First-principles data

La<sub>2</sub>NiAl<sub>6</sub>Si<sub>4</sub> (R-3m, No. 166) | r²SCAN | elastic constant (C11): 166 GPa | elastic constant (C12): 46.5 GPa | elastic constant (C13): 48.3 GPa | elastic constant (C33): 157 GPa | elastic constant (C44): 47.7 GPa | elastic constant (C14): 12.7 GPa
BaCu2In (R-3m) | r²SCAN | elastic constant (C11): 108 GPa | elastic constant (C12): 51.8 GPa | elastic constant (C13): 17.4 GPa | elastic constant (C33): 73.4 GPa | elastic constant (C44): 10.3 GPa | elastic constant (C14): -1.6 GPa
MoP<sub>2</sub>O<sub>7</sub> (P2<sub>1</sub>/c, No. 14) | r2SCAN+U | elastic constant (C11): 94.5 GPa | elastic constant (C12): 66.3 GPa | elastic constant (C13): 69.3 GPa | elastic constant (C22): 108 GPa | elastic constant (C23): 67.9 GPa | elastic constant (C33): 153 GPa
CsCl-type RuAl | r²SCAN | elastic constant (C11): 347 GPa | elastic constant (C12): 160 GPa | elastic constant (C44): 134 GPa
Zr<sub>3</sub>Co<sub>2</sub>Rh (P4/mmm, No. 123) | r²SCAN | elastic constant (C11): 221 GPa | elastic constant (C12): 116 GPa | elastic constant (C13): 104 GPa | elastic constant (C33): 238 GPa | elastic constant (C44): 56.7 GPa | elastic constant (C66): 60.2 GPa
YCu<sub>2</sub>GaAl (P4/nmm, No. 129) | r²SCAN | elastic constant (C11): 166 GPa | elastic constant (C12): 56.7 GPa | elastic constant (C13): 89.4 GPa | elastic constant (C33): 139 GPa | elastic constant (C44): 52.0 GPa | elastic constant (C66): 47.7 GPa
ZrSnS4 (C2/m) | r2SCAN+rVV10 | elastic constant (C46): -13.8 GPa
C<sub>23</sub>H<sub>34</sub>O<sub>3</sub> (P1, No. 1) | r2SCAN+rVV10 | elastic constant (C24): 3.0 GPa | elastic constant (C25): -2.2 GPa | elastic constant (C26): 1.0 GPa | elastic constant (C34): 4.4 GPa | elastic constant (C35): -3.1 GPa | elastic constant (C36): -3.0 GPa
Ti<sub>2</sub>WRh<sub>9</sub> (R3m, No. 160) | r²SCAN | elastic constant (C11): 478 GPa | elastic constant (C12): 171 GPa | elastic constant (C13): 158 GPa | elastic constant (C33): 514 GPa | elastic constant (C44): 116 GPa | elastic constant (C14): -8.5 GPa
Nb<sub>2</sub>VTe<sub>4</sub> (C2/m, No. 12) | r²SCAN | elastic constant (C44): 44.2 GPa | elastic constant (C55): 36.4 GPa | elastic constant (C66): 38.5 GPa | elastic constant (C15): -9.0 GPa | elastic constant (C25): 9.8 GPa | elastic constant (C35): 4.7 GPa
TiBi4 (P4/mcc) | r2SCAN+rVV10 | elastic constant (C11): 57.9 GPa | elastic constant (C12): 7.3 GPa | elastic constant (C13): 34.9 GPa | elastic constant (C33): 89.3 GPa | elastic constant (C44): 23.3 GPa | elastic constant (C66): 10.7 GPa
C15H9N3O2 (P-1) | r2SCAN+rVV10 | elastic constant (C44): 10.8 GPa | elastic constant (C55): 5.4 GPa | elastic constant (C66): 4.8 GPa | elastic constant (C14): 0.4 GPa | elastic constant (C15): 1.3 GPa | elastic constant (C16): -0.1 GPa
Pt<sub>2</sub>SeS (P-4m2, No. 115) | r²SCAN | elastic constant (C11): 189 GPa | elastic constant (C12): 52.8 GPa | elastic constant (C13): 116 GPa | elastic constant (C33): 295 GPa | elastic constant (C44): 22.8 GPa | elastic constant (C66): 9.6 GPa
Sr2Pd2Ga3 (C2/m) | r²SCAN | elastic constant (C44): 51.4 GPa | elastic constant (C55): 29.8 GPa | elastic constant (C66): 19.3 GPa | elastic constant (C15): -8.9 GPa | elastic constant (C25): 1.1 GPa | elastic constant (C35): 24.3 GPa
rock-salt BaO (Fm-3m) | r2SCAN+rVV10 | elastic constant (C11): 141 GPa | elastic constant (C12): 48.3 GPa | elastic constant (C44): 33.5 GPa [experimental value: C11 125.7 GPa (single crystal, 293 K, ultrasonic), C12 50 GPa, C44 33.68 GPa (rock salt, 298 K)]
Y2Pt3CuGe4 (P-4m2) | r²SCAN | elastic constant (C11): 178 GPa | elastic constant (C12): 95.0 GPa | elastic constant (C13): 130 GPa | elastic constant (C33): 175 GPa | elastic constant (C44): 43.9 GPa | elastic constant (C66): 33.2 GPa
Y2SnSb (Cmcm) | r2SCAN+rVV10 | elastic constant (C44): 19.9 GPa | elastic constant (C55): 76.3 GPa | elastic constant (C66): 30.4 GPa
LaZn<sub>4</sub> (Cmcm, No. 63) | r²SCAN | elastic constant (C11): 119 GPa | elastic constant (C12): 51.7 GPa | elastic constant (C13): 57.3 GPa | elastic constant (C22): 106 GPa | elastic constant (C23): 65.1 GPa | elastic constant (C33): 100 GPa
Mg<sub>5</sub>Se<sub>4</sub>S (Immm, No. 71) | r²SCAN | elastic constant (C11): 135 GPa | elastic constant (C12): 38.3 GPa | elastic constant (C13): 32.9 GPa | elastic constant (C22): 129 GPa | elastic constant (C23): 38.5 GPa | elastic constant (C33): 134 GPa
Sr<sub>2</sub>InSi (Amm2, No. 38) | r²SCAN | elastic constant (C44): 23.7 GPa | elastic constant (C55): 27.7 GPa | elastic constant (C66): 35.9 GPa
C<sub>14</sub>H<sub>14</sub>O<sub>2</sub> (P-1, No. 2) | r2SCAN+rVV10 | elastic constant (C44): 6.0 GPa | elastic constant (C55): 2.1 GPa | elastic constant (C66): 6.1 GPa | elastic constant (C14): 0.1 GPa | elastic constant (C15): 1.0 GPa | elastic constant (C16): -1.2 GPa
Mg<sub>3</sub>ZnGa<sub>3</sub>Ge<sub>2</sub> (P-62m, No. 189) | r²SCAN | elastic constant (C11): 96.3 GPa | elastic constant (C12): 58.0 GPa | elastic constant (C13): 36.8 GPa | elastic constant (C33): 131 GPa | elastic constant (C44): 11.4 GPa
La<sub>2</sub>PtZnIn (P2<sub>1</sub>/m, No. 11) | r²SCAN | elastic constant (C44): 31.4 GPa | elastic constant (C55): 31.0 GPa | elastic constant (C66): 31.4 GPa | elastic constant (C15): 4.0 GPa | elastic constant (C25): 6.3 GPa | elastic constant (C35): 2.5 GPa
CaGd<sub>2</sub>O<sub>4</sub> (Cmcm, No. 63) | r²SCAN | elastic constant (C11): 262 GPa | elastic constant (C12): 61.4 GPa | elastic constant (C13): 50.6 GPa | elastic constant (C22): 237 GPa | elastic constant (C23): 96.8 GPa | elastic constant (C33): 190 GPa